Calculated properties

freestanding (101)-oriented HfO2 thin film 7 cation layers thick, cut from the ferroelectric orthorhombic Pca2_1 phase, polar axis [001], no adsorbates by r2SCAN+rVV10 (remark: the same calculation in HSE06 missed its lab check; it may have no barrier to the lower form; only metastable; the k-mesh can miss a band edge) -> ionization energy (IE) from the bulk VBM at the face with positive polarization charge 5.62 eV, ionization energy from the bulk VBM at the negative polar surface 7.93 eV
freestanding (100)-oriented ZrO2 thin film 4 cation layers thick, cut from the ferroelectric orthorhombic Pca2_1 phase, polar axis along c, 2 O per surface replaced by 2 F each, per 26 Å² cell by one-shot HSE06 on r2SCAN+rVV10 orbitals and geometries (remark: not checked against measurements; the k-mesh can miss a band edge) -> mean IE of the two faces 10.33 eV, electron affinity referenced to the mean vacuum level of the two surfaces 4.46 eV, calculated energy band gap (counting any surface states) 5.87 eV
isolated slab with 3 metal-atom layers built from bulk non-polar Pbcn Hf0.5Zr0.5O2 in the (011) orientation, clean slab, Hf and Zr on alternating planes, indexed to a 4.9 × 5.7 × 5.2 Å bulk cell by r2SCAN+rVV10 (remark: the same calculation in HSE06 missed its lab check; it may have no barrier to the lower form; only metastable; the k-mesh can miss a band edge) -> bulk-referenced IP of the surface with the higher vacuum energy 7.13 eV, IP (bulk VBM, lower-vacuum-level side) 6.70 eV